## TaS (space group P$\bar{6}$m2), face: (0 0 1)
a learned potential, on slabs that it relaxed and DFT didn't results
mean surface energy of the equilibrium shape, from slabs that a learned potential relaxed and DFT didn't: 1.24 J/m²
share of the equilibrium shape on its main form of face, from slabs that a learned potential relaxed and DFT didn't: 43 %
flatness of the equilibrium shape, from slabs that a learned potential relaxed and DFT didn't: 1.3
elongation of the equilibrium shape, from slabs that a learned potential relaxed and DFT didn't: 1
sphericity of the equilibrium shape, from slabs that a learned potential relaxed and DFT didn't: 0.95
share of the equilibrium shape on {001}, from slabs that a learned potential relaxed and DFT didn't: 23 %

## PbS2 (space group I4/mcm)
DFT-r2SCAN results
shear modulus: 25 GPa
Young's modulus: 65 GPa

## Rb$_6$PbBr$_8$ (space group R$\bar{3}$)
r2SCAN+rVV10 results
volume: 38.2 Å³ per atom

## Co$_8$Ge(100) (space group I4/mmm)
DFT-r2SCAN results
work function: 4.67 eV

## Co$_2$Rh (space group I4/mmm)
DFT-r2SCAN results
density: 10.00 g/cm³
energy above competing phases: 9 meV/atom
cohesive energy: 4.98 eV/atom
states at Fermi level: 0.82 per eV per atom

## CoSe (space group R3m)
DFT-PBEsol results
formation energy: -0.26 eV per atom
expt.: CoSe (P63/mmc): formation enthalpy -14.6 kcal/mol (298 K)

## HfTaN$_3$ (space group R3c)
DFT-r2SCAN results
magnetic moment: 0.00 μB per atom

## CaAl$_{12}$Si$_4$O$_{27}$(11$\bar{2}$2) (space group P$\bar{3}$)
band alignment in G0W0 (on r2SCAN's bands) results
ionisation energy by G0W0 at the most stable face: 10.10 eV
electron affinity by G0W0 at the most stable face: 0.92 eV